First-principles data

At the DFT-LDA level, C4Ta3Ti (Pmmm) (+3% uniaxial strain along [010]) shows a cell volume per atom of 10.8 Å³/atom.